{"formula": "BN", "sg": "P63/mmc, #194", "case": "layered hexagonal structure, in shear on (10-10) along [-12-10], other stresses relaxed", "xc": "r2SCAN+rVV10", "interatomic distance of the most elongated B-N neighbor pair at 0% applied shear strain [Å]": 1.443, "interatomic distance of the most elongated B-N neighbor pair at 1.4% applied shear strain [Å]": 1.448}